Computed values

Q: What does HSE06 with spin-orbit coupling give for Li2AgSb (F-43m)?
A: The calculated band gap is 0.7 eV.

Q: What does PBE0 give for Li2Ca11Mg21Pd2O36 (Cm)?
A: The calculated band gap is 2.8 eV.

Q: What does r²SCAN give for Cd5Zn7Se8S4 (P1)?
A: The calculated band gap is 1.7 eV.

Q: What does HSE06 give for Li2Mg5BeIn2Te10 (P1)?
A: The calculated band gap is 2.7 eV.

Q: What does HSE06 give for SrSnN2 (R-3m)?
A: The calculated band gap is 2.2 eV.

Q: What does vdW-DF-cx give for ordered Bi2Te2.5S0.5 (Cm)?
A: The calculated band gap is 0.3 eV.

Q: What does r2SCANh give for TlCu16Ga7B8S32 (P-4)?
A: The calculated band gap is 2.1 eV.

Q: What does r²SCAN give for BiNb2SbO8 (P21)?
A: The calculated band gap is 3.2 eV.

Task: estimate the HSE06 result for RbAsN2 (Cmce).
Answer: calculated band gap 3.3 eV

Task: estimate the HSE06 result for Rb2CaSiO4 (Pca21).
Answer: calculated band gap 5.2 eV

Q: What does HSE06 give for CsAcS2 (P63/mmc)?
A: The calculated band gap is 3.7 eV.

Task: estimate the r²SCAN result for KSr4P2I3 (Immm).
Answer: calculated band gap 2.0 eV